Calculated properties

Ba3HfFe2O9 (P-3m1), neutral O interstitial, 30-atom cell, from the pure elements by DFT (PBEsol) (remark: doubtful: two programs disagree under PBEsol) => E_form 1.3 eV
MgSnFeF6 (C2) by DFT (PBEsol) => computed maximum bandgap in the neighbourhood of the Fermi energy 1.601 eV, computed HOMO-LUMO gap 0.313 eV
Cu3Sn (P63/mmc), Ca substituting for Sn, 1 in 6 by DFT (PBEsol) => electronic density of states near the Fermi level (within about 0.4 eV) 0.293 states/eV per atom
HfTiIr2Ni4Ge4 (I4mm) by SevenNet-0 (machine-learned potential) => cell volume per atom 14 Å^3/atom
La5AgIn4 (101) (P4/mmm), slab thickness = 10.9 Å by r2SCAN+SOC (remark: doubtful: it includes the strain energy of another functional's geometry) => surface energy γ 1.1 J/m^2
YScTi2O7 (C2) by DFT (r2SCAN) => formation energy per atom -3.6 eV per atom
TaFe2Pt (100) (I-4m2), slab thickness = 7.4 Å by optB88-vdW => electronic density of states near the Fermi level (within about 0.2 eV) 1.172 states/eV per atom, spin polarization P close to the Fermi level -41.06 %, largest on-site spin moment 2.760 μB
Ba2F5 (Ibam), point defect S_F (site 2 of 3), 1-in-20 replacement by hybrid DFT (HSE06) (remark: doubtful: the average over energy may be far from the value at the Fermi level itself, and can even change the other way) => electronic density of states near the Fermi level (within about 0.4 eV) 0.101 states/eV per atom
Y5Ir2 (001) (C2/c), slab thickness = 7.1 Å by DFT (r2SCAN) => surface energy γ 1.2 J/m^2
TiSn3S8 (P2/m), atomically thin sheet, layer number N = 1 by HSE06+D3 => computed Eg 1.4 eV
ScCu2InO4 (R-3m), point defect Cu_Sc⁰, 32-atom host supercell by DFT (PBEsol) => largest on-site spin moment 0.710 μB
Mg2Zn2Se3Te (Cm), point defect V_Zn⁰ (next to 4 Se), relative to the pure elements, supercell of 32 atoms by DFT-LDA (remark: doubtful: it includes the strain energy of another functional's geometry) => E_form 3.5 eV
MgZn2Se2Te (010) (Cm), slab thickness = 8.3 Å by DFT (r2SCAN) => ionization energy 6.0 eV
Sc3Se (Cmcm) by LAK (remark: doubtful: it includes the strain energy of another functional's geometry) => formation energy per atom -0.8 eV per atom
M'-type yttrium tantalate, point defect Ca_Y, 1-in-4 replacement by DFT (PBEsol) (remark: doubtful: the moment doesn't fit the electron count, so bands are partly filled on this k-mesh) => total spin magnetic moment of the cell 0.734 μB, largest on-site spin moment 0.054 μB
ordered Si0.5Ge0.5 (Cmc2_1), point defect Sb_Ge (next to 3 Ge and 1 Si), 1-in-18 replacement by DFT (r2SCAN) => unit-cell edge length a 3.959 angstrom, b 10.98 angstrom, cell parameter along the c axis 12.84 angstrom, average distance from the impurity site to the 4 nearest atoms 2.631 angstrom, volumetric strain based on volume per atom 1.285 %
Mn2FeB2 (P4/mbm), (101) surface, 7.7 Å film by HISS (remark: doubtful) => work function φ 4.1 eV
purple plague (AuAl2), (311) facet, slab thickness = 5.4 Å by PET-OMat-S (machine-learned potential) => surface energy γ 1.3 J/m^2
BaRuPtO6 (P312) by PBEsol+DMFT => max. long-lived d moment (PM state) 1.605 μB, largest instantaneous d-shell moment m_inst 2.185 μB
Sr4Zn (I4/mmm), Ga substituting for Zn, 1 in 5 by DFT (PBEsol) => electronic density of states near the Fermi level (within about 0.4 eV) 1.081 states/eV per atom
CaCu2In (Pmma) by DFT (r2SCAN) => unit-cell edge length a 5.151 angstrom, b 4.101 angstrom, cell parameter along the c axis 7.226 angstrom
MgZnSeTe (R3m), point defect V_Zn⁰, 28-atom host supercell by PBEsol0 (remark: doubtful) => total spin magnetic moment of the cell 2 μB
Ta4Ir (I4/m), (100) surface, 7.1 Å film by BEEF-vdW => work function φ 4.0 eV
Ca2RuH6 (Fm-3m), Sc substituting for Ca, 1 in 8 by DFT (r2SCAN) => computed maximum bandgap in the neighbourhood of the Fermi energy 2.712 eV, computed HOMO-LUMO gap 0.000 eV
PtFeO2, thin (11-20)-oriented layer, around 8 Å in thickness, indices relative to the ordered structure's axes, outermost Fe exchanged for Co by DFT (PBEsol) => average nearest-neighbour interatomic distance 1.913 angstrom, thickness between the outermost atoms 7.063 angstrom, minimum distance d_min from a substitution site to any atom in the rest of the slab 1.876 angstrom
Ca3ZnAl3Ge2 (P-62m) by optB86b-vdW => electronic density of states near the Fermi level (within about 0.4 eV) 0.321 states/eV per atom
Ti2VMo5 (I4/mmm), point defect v_V⁰, 32-atom host supercell by DFT (r2SCAN) => mean outward NN displacement Δr around the defect -0.080 angstrom, largest host-atom relaxation distance 0.080 angstrom
Sr7Pd2Ag2 (Imm2), point defect V_Ag⁰ (7-fold site), 33-atom host supercell by r2SCAN+SOC => electronic density of states near the Fermi level (within about 0.4 eV) 0.607 states/eV per atom
ordered Sn0.125Ge0.75Si0.125 (P3m1), point defect Bi_Ge (site 8 of 12), 1-in-36 replacement by DFT (r2SCAN) (remark: doubtful: two programs disagree under PBEsol) => cell parameter along the c axis 26.87 angstrom
RbMgH2F (P4/mmm) by DD-r2SCANH => computed maximum bandgap in the neighbourhood of the Fermi energy 5.673 eV, computed HOMO-LUMO gap 5.673 eV
IrNi4Zn5 (110) (P4/mmm), slab thickness = 4.1 Å by PET-OMat-S (machine-learned potential) => surface energy γ 1.4 J/m^2
Cr2NiB2 (100) (Immm), slab thickness = 10.6 Å by DFT (r2SCAN) => average nearest-neighbour interatomic distance 1.950 angstrom, vertical distance between the film's topmost and bottommost nuclei 9.197 angstrom, shortest interatomic distance d_min 1.703 angstrom